Compound  Case  Theory  Remark  E(adsorbed products) − E(separated reactants) [eV]
W (110), bare  reaction Al(iBu)3 → C12H26Al* + H* (by C-H scission; Al(iBu)3 = triisobutylaluminium) at a full inhibitor layer of butanethiol (bound by BuSH → C4H9S* + ½ H2; 6.1 per nm²), less one molecule per cell,, 1.48 nm² of surface per supercell  optB88-vdW//r2SCAN+rVV10  not checked against measurements; the reference layer relaxed to a lower form  -0.09